DFT results

At the vdW-DF3-opt1 level, BaPdTe (P-6m2) shows a density of states within about 0.2 eV of the Fermi level of 0.069 states/eV per atom. According to GGA-PBEsol, K₂PtSb₂ (Cmcm) has a shear modulus (Hill average) of 10.54 GPa, a Young's modulus (Hill average) of 26.48 GPa, a Poisson's ratio (Hill average) of 0.256, a longitudinal speed of sound in a polycrystal of 2.421 km/s, a transverse speed of sound in a polycrystal of 1.387 km/s and an elastic Debye temperature of 145.5 K. At the GGA-PBEsol level, kesterite MgCu₂SnSe₄ (+1.5% shear strain between [110] and [001]) (remark: without LO-TO splitting) shows a top optical phonon of 281 cm⁻¹. According to HSE06 hybrid DFT, GeSi2C3 (Cm) (+1% biaxial strain in the (001) plane) has a computed band gap of 1.22 eV. According to r2SCAN meta-GGA, Cd₂Sn₂AsBiSb₂ (C2) (on the lattice of Zn2Sn2AsBiSb2) (remark: without LO-TO splitting) has a top optical phonon of 234 cm⁻¹. At the GGA-PBEsol level, Cs2BaCd2Se4 (C2/m) (+1.2% uniaxial strain along [100]) shows a volume of 34.4 Å³ per atom. According to r2SCAN meta-GGA, CsCaP (P4/nmm) (-0.5% biaxial strain in the (001) plane) (remark: without LO-TO splitting) has a top optical phonon of 246 cm⁻¹. According to BEEF-vdW, CaLi₂As₂ (P3̄m1) (on the lattice of CaCu2As2) has a density of states within about 0.2 eV of the Fermi level of 0.853 states/eV per atom. At the PET-OMat-S (machine-learned potential) level, B19′ NiTi (+1.2% shear strain between [100] and [010]) shows a lowest optical phonon at the zone centre (negative if imaginary) of 147.4 cm⁻¹. At the HSE06 hybrid DFT level, ZrAuCuSn (F-43m) (remark: without LO-TO splitting) shows a top optical phonon of 141 cm⁻¹. At the GW (G0W0@r2SCAN) level, ordered In₀.₂₅Al₀.₇₅N (P3m1) (at 4 GPa) shows a computed smallest direct gap of 2.920 eV. According to r2SCAN meta-GGA, CsRbSn₂O₃ (R3̄m) (at 1.5 GPa) (remark: doubtful: two programs disagree under PBEsol) has a long-wavelength refractive index (mean over directions) of 2.133.